Simulation summary

Q: What does r²SCAN+rVV10 give for a free-standing (001) slab of polar orthorhombic (Pca21) Hf₀.₅Zr₀.₅O₂ with 6 cation layers (polar axis c, Hf and Zr in alternate planes, with 3 H2O taken up on each face per 26 Å² cell, faces named by its polarization as cut) (remark: not checked against measurements; the film left that phase as it relaxed, and what it became depends on the search; some molecules are loosely bound and turn easily; sensitive to the arrangement of H; the k-mesh can miss a band edge)?
A: The IE (positive polar face) is 6.24 eV, the ionization potential of the negatively polarized surface is 5.94 eV, the P+ surface electron affinity is 1.33 eV, the P− surface electron affinity is 1.03 eV and the calculated band-gap energy (counting any surface states) is 4.91 eV.

Task: estimate the r²SCAN+rVV10 result for a free-standing rock-salt (Fm-3m) MgO(110) slab with 10 cation layers (at -2% biaxial strain, bare) (remark: the same calculation in HSE06 missed its lab check; the k-mesh can miss a band edge).
Answer: mean bulk-based ionization potential (IP) of the top and bottom surfaces 5.66 eV

Task: estimate the r²SCAN+rVV10 result for an unsupported w-AlN(112̄0) film (P6_3mc, 10 cation layers) (with 3 HF taken up on each face per 27 Å² cell) (remark: not checked against measurements; sensitive to the arrangement of H; the k-mesh can miss a band edge).
Answer: average ionization potential of the two surfaces 7.20 eV, electron affinity averaged over both surfaces 2.04 eV and calculated band-gap energy (counting any surface states) 5.15 eV

Task: estimate the one-shot HSE06 on r²SCAN+rVV10 orbitals and geometries result for a freestanding HfO₂ membrane with (001) faces and 6 cation layers, derived from the monoclinic P21/c polymorph (with 4 H2O taken up on each face per 26 Å² cell) (remark: not checked against measurements; some molecules are loosely bound and turn easily; sensitive to the arrangement of H; the k-mesh can miss a band edge).
Answer: average ionization potential of the two surfaces 7.54 eV, electron affinity averaged over both surfaces 1.67 eV and calculated band-gap energy (counting any surface states) 5.88 eV

Q: What does r²SCAN+rVV10 give for a free-standing (100) slab of polar orthorhombic (Pca21) ZrO₂ with 6 cation layers (polar axis c, with 1 × (O added as a peroxide) on each face per 26 Å² cell) (remark: not checked against measurements; it may have no barrier to the lower form; only metastable; the k-mesh can miss a band edge)?
A: The average ionization potential of the two surfaces is 7.29 eV, the electron affinity averaged over both surfaces is 3.25 eV and the calculated band-gap energy (counting any surface states) is 4.04 eV.

Task: estimate the r²SCAN+rVV10 result for a free-standing rock-salt (Fm-3m) ZnO(100) slab with 6 cation layers (bare) (remark: not checked against measurements; the k-mesh can miss a band edge).
Answer: average ionization potential of the two surfaces 5.25 eV, electron affinity averaged over both surfaces 3.88 eV and calculated band-gap energy (counting any surface states) 1.37 eV

Q: What does r²SCAN+rVV10 give for a (001) slab in vacuum with 6 cation layers cleaved from bulk θ-Al₂O₃ (space group C2/m) (indexed on a 11.8 × 2.9 × 5.6 Å cell, 2×1 cell, with 3 HF taken up on each face per 34 Å² cell) (remark: the same calculation in HSE06 missed its lab check; some molecules are loosely bound and turn easily; sensitive to the arrangement of H; the k-mesh can miss a band edge)?
A: The mean bulk-based ionization potential (IP) of the top and bottom surfaces is 8.51 eV.

Q: What does r²SCAN+rVV10 give for a substrate-free GeO₂ film (tetragonal rutile, P42/mnm) with (001) orientation and 9 layers of cations (bare) (remark: the same calculation in HSE06 missed its lab check; the k-mesh can miss a band edge)?
A: The mean bulk-based ionization potential (IP) of the top and bottom surfaces is 7.11 eV.